{"compound": "phosphosilicate glass (PSG) with P:Si = 1:8 (Si32P4O74 model)", "system": "reaction P=O + HCl → P(Cl)-OH of one molecule with one P=O bond, at one 1.45 Å bond picked as typical, with the attacked P bonded to O at 1.45, O at 1.57, O at 1.57 and O at 1.58 Å, and the double bond's O to 1 P, at the transition state", "method": "r²SCAN+rVV10", "remark": "the glass is a bond-switching model", "Bader charge of the attacked P [e]": 3.61, "Bader charge of the double bond's O [e]": -1.38, "Bader charge of the molecule's Cl [e]": -0.61, "Bader charge of the transferred H [e]": 0.66}
{"compound": "BPSG (Si28B6P4O75 model, Si:B:P = 14:3:2)", "system": "reaction P=O + H2 → P(H)-OH of one molecule with one P=O bond, at one 1.46 Å bond picked for a low transition state, with the attacked P bonded to O at 1.46, O at 1.56, O at 1.57 and O at 1.58 Å, and the double bond's O to 1 P, with the molecule beside it, before it reacts", "method": "r²SCAN+rVV10", "remark": "the glass is a bond-switching model", "Bader charge of the attacked P [e]": 3.74, "Bader charge of the double bond's O [e]": -1.47, "Bader charge of the molecule's attacking H [e]": -0.06, "Bader charge of the transferred H [e]": 0.06}